Simulation summary

Compound, Symmetry, Case, Method, Remark, Result
gas-phase ion-pair formation e⁻ + CoCp(CO)(thf) → CoCp(thf)⁻ (as loosely held pieces) + CO⁺ + e⁻, -, thf: tetrahydrofuran, ωB97M-V//ωB97X-D3(BJ), not checked against measurements; a ground state's spin is unsure, thermodynamic threshold energy at 0 K 15.68 eV
Cr at the coincidence interface of Rh(111) with O-terminated α-quartz SiO2(0001), -, "one solute atom per 0.81 nm², matched at 13:4 surface cells, rotated by 13.9°, SiO2 strained by -1.5% and -1.5%", PBEsol, "not checked against measurements; an idealized interface, with no sites tried inside the SiO2", "lowest segregation energy, referenced to a substitutional site in bulk Rh (negative values favour segregation) -1.68 eV"
gas-phase ligand exchange Ti(CH3)2Cp2 + AlCl3 → Ti(CH3)2CpCl + AlCpCl2, -, -, ωB97X-D3(BJ), -, entropy change at 298 K and 1 bar from the separated reactants to the singlet activated complex of step 1 of 2 -166.9 J/(mol K); vibrational zero-point term in H(TS) − H(separated reactants) for elementary step 1 of 2 along the singlet route -5.0 kJ/mol
gaseous BBrI2, -, name: bromodiiodoborane, binary-encounter-Bethe (BEB) theory on G0W0 levels//ωB97X-D3(BJ), not checked against measurements, total electron ionization cross section at 70 eV 16.7 Å²; total electron ionization cross section at 100 eV 15.3 Å²; total electron ionization cross section at 200 eV 11.1 Å²; total electron ionization cross section at 500 eV 6.10 Å²; total electron ionization cross section at 1000 eV 3.59 Å²
MoSi2 (molybdenum disilicide), I4/mmm, "interstitial fluorine (F(i)) diffusion, slowest direction, parallel to [001]", r2SCAN+rVV10 + harmonic transition-state theory on rescaled r2SCAN geometries and vibrations, "not checked against measurements; most of the impurity would be trapped at vacancies, so a measured diffusivity would be lower", base-10 logarithm of the diffusivity D (m²/s) at 100 °C -16.6; base-10 logarithm of the diffusivity D (m²/s) at 400 °C -12.0; base-10 logarithm of the diffusivity D (m²/s) at 800 °C -9.9; activation energy for diffusion from the Arrhenius slope at 400 °C 0.75 eV; log10 of the diffusion pre-exponential factor D0 (m²/s) at 400 °C -6.4
bare monoclinic HfO2(-111), -, "reaction H2 → H* + H* (dissociative adsorption), calculated in a cell of 1.31 square nanometers", r2SCAN+rVV10, -, ε_HOMO of the starting slab relative to the vacuum level -6.86 eV; lowest unoccupied eigenvalue of the slab prior to the step (E_vac = 0) -2.34 eV; Δμz per cell at the TS relative to the surface before reaction (z along the outward normal) -0.07 e Å
wurtzite AlN, P63mc, "Si on Al's site next to Y on Al's site, charge 0, spin 1/2, about C1 symmetry, nucleus: Al with 4 N at 1.86 to 1.96 Å, 2.97 Å from the atom with the most spin", HSE06, the isotropic part lacks core polarization, smallest-magnitude principal component of A(²⁷Al) -0.53 MHz; ²⁷Al principal hyperfine constant Aii (middle in magnitude) -0.72 MHz; largest-magnitude principal value of the ²⁷Al hyperfine tensor 20.2 MHz
ordered Hf0.5Zr0.5O2, Pc, "hydrogen–scandium complex (H(i)–Sc(Hf)), polar orthorhombic phase, Hf and Zr in alternate (001) planes, charge -1, spin 1/2, about C1 symmetry, nucleus: Sc with 7 O at 2.10 to 2.32 Å and 1 H at 2.36 Å, part of the defect, 3.77 Å from the atom with the most spin", HSE06, this charge is never the stable one, spin density integrated over the atom's Voronoi cell 0.004 electrons; d-orbital spin population in the atom's PAW sphere 0.004 electrons